Calculated properties

amorphous InGaZnO4, O atom (neighbours Zn at 2.02 Å (which has 4 O), Zn at 2.04 Å (4 O), In at 2.06 Å (5 O), In at 2.16 Å (6 O)), defect-free, melt-quenched sample 4, broadened by 1 eV, energy scale aligned to the experimental peak of ZnO
functional: LAK with a full core hole on r²SCAN geometries
remark: not checked against measurements; a learned potential made the glass
peak absorption cross section at the oxygen K edge (1st peak out of 3): 0.98 Mb
maximum cross-section σ_max of O K-edge absorption peak 2 of 3: 0.79 Mb
oxygen K-edge X-ray absorption cross section at peak 3 of 3: 0.68 Mb

a-In–Ga–Zn–O with cation ratio In:Ga:Zn = 10:1:1, O atom (neighbours Zn at 1.93 Å (which has 4 O), In at 2.01 Å (4 O), In at 2.08 Å (6 O)), defect-free, melt-quenched sample 4, broadened by 1 eV, energy scale aligned to the experimental peak of ZnO
functional: r²SCAN with half a core hole
remark: not checked against measurements; a learned potential made the glass
peak absorption cross section at the oxygen K edge (1st peak out of 4): 0.93 Mb
maximum cross-section σ_max of O K-edge absorption peak 2 of 4: 0.99 Mb
oxygen K-edge X-ray absorption cross section at peak 3 of 4: 0.76 Mb
O K-edge absorption cross section at the 4th of 4 peaks: 0.51 Mb